Calculations on a (10-11) film of Pt2B (about 10 Å thick, with Pd for the outermost Pt) with DFT-r2SCAN yield a work function φ of 5.00 eV.

With DFT-r2SCAN, we obtain for CoPt$_2$(1 1 0) surface in #141 (6.7 Å thick film) a work function φ of 4.82 eV.

Calculations on Nb$_3$CN$_2$(10$\bar{1}$0) surface in #189 (4.4 Å thick film) with DFT-PBEsol yield a work function φ of 3.81 eV.

With DFT-PBEsol, we obtain for Ir$_2$NiO$_6$(0 0 1) surface in #136 (13.9 Å thick film) a work function φ of 5.87 eV.